[PBEsol on HSE06 geometries] 4H-SiC, Si-site Mg next to Si-site vanadium, 4H polytype, charge 0, spin 1/2, on the hexagonal site of Si and the quasi-cubic site of Si, about C1 symmetry, nucleus: Si with 4 C at 1.86 to 1.89 Å, 1.86 Å from the atom with the most spin (remark: the isotropic part lacks core polarization): isotropic ²⁹Si hyperfine coupling a = 14.9 MHz, axial ²⁹Si hyperfine coupling b (A∥ = a + 2b) = -0.16 MHz